First-principles data

Formula, Space group, Functional, "Calculated smallest direct band-gap energy E_g,dir [eV]"
Ca3BrCl5, "Cmmm, no. 65", r2SCAN+rVV10, 5.52